When the reaction HfCl4 → HfCl3* + Cl* at a full inhibitor layer of aniline (bound by aniline → C6H6N* + H*; 1.4 per nm²) on amorphous SiO₂ after drying, with exposed, strained Si and a free OH coverage of 1.4 per nm² (1.45 nm² surface unit cell, gas-phase pressure of 10 Pa) is calculated with transition-state theory on optB88-vdW//r²SCAN+rVV10 (remark: not checked against measurements; an unconfirmed saddle; one patch of a glass that a learned potential made; the slab has a lower form; with estimated vibrations), the log10 of the rate constant from the adsorbed state in s⁻¹ at 250 °C is 1.3.